Computed values

HSE06 gives BaSr<sub>2</sub>O<sub>3</sub> (#71) a calculated E<sub>g</sub>^dir of 3.94 eV, a volumetric mass density of 5.40 g/cc and a decomposition energy ΔE<sub>d</sub> (compound minus competing phases) of 23 meV per atom.